Calculations on Mg2TcH7 [C2/c] (species: H2) with r2SCAN yield an average E_des (full H2 desorption) of 0.80 eV per molecule and a relative mass loss Δm/m0 on full H2 removal of 4.59 %.
With r2SCAN, we obtain for beta-sodium borohydride [P42/nmc] an average E_des (full H2 desorption) of 1.08 eV per molecule and a relative mass loss Δm/m0 on full H2 removal of 10.66 %.